formula  case  theory  remark  result
a-InGaZnO (In:Ga:Zn = 1:3:6)  O atom (bonded to 1 In and 2 Zn; 3.30 Å from the defect) at an O vacancy (charge 0; the missing O was bonded to 1 In, 2 Ga and 1 Zn; nearest metals Ga at 1.6 Å, Ga at 1.7 Å, Zn at 1.8 Å, In at 2.8 Å and Ga at 3.2 Å)  HSE06 on r²SCAN geometries  such values missed their lab check; a learned potential made the glass; the sign means little, as η is near 1  oxygen-17 quadrupolar coupling C_Q -4.05 MHz
loss of F⁺ from gas-phase PbOF2⁺ leaving neutral PbOF  -  ωB97M-V//ωB97X-D3(BJ)  not checked against measurements  D(0 K) 8.72 eV
one added water molecule (whole or as two hydroxyls) in amorphous InGaZnO4 of low density (4.75 g/cm³)  at a site beside a void where it rests at charge 0 as two hydroxyls, with O bonded to In at 2.08 Å, In at 2.10 Å, and O bonded to In at 2.03 Å  HSE06 (relaxed in HSE06)  a learned potential made the glass; not checked against measurements, and a related check on crystals missed; one site in one model  energy of two hydroxyls relative to the intact molecule -0.51 eV
a-InGaZnO (In:Ga:Zn = 3:2:1)  O atom (neighbours Zn at 1.95 Å (which has 5 O), In at 2.02 Å (5 O), In at 2.34 Å (6 O); 1.89 Å from the defect) at an O vacancy (charge +2; the missing O was bonded to 3 In and 1 Ga; nearest metals In at 2.1 Å, In at 2.5 Å, In at 2.5 Å, Ga at 2.8 Å and Ga at 3.7 Å)  LAK on r²SCAN geometries  such values missed their lab check; a learned potential made the glass  oxygen-17 quadrupolar coupling C_Q 5.08 MHz; quadrupole asymmetry parameter η 0.23